Hf4SeS7, sheet; HSE06 hybrid DFT (remark: doubtful: it includes the strain energy of another functional's geometry); enthalpy of mixing from the two-dimensional end members HfS₂ and HfSe₂ of the same structure type 0.444 meV/atom